Computed values

crystal & symmetry & theory & result \\
\hline
Co1 H6 Sc1 & #166 & r2SCAN & ρ 3.55 g/cc; E$_{coh}$ per atom 3.09 eV/atom \\
La2 O8 Si2 Sr1 & #166 & r2SCAN+rVV10 & ρ 5.52 g/cc; decomposition energy (negative if stable) 41 meV/atom; E$_{coh}$ per atom 6.79 eV/atom \\